DFT results

At the r2SCAN level, B-site Ni in zinc blende boron arsenide (remark: this charge state isn't settled) shows a Bader charge of the Ni atom (defect charge -1) of 0.05 e.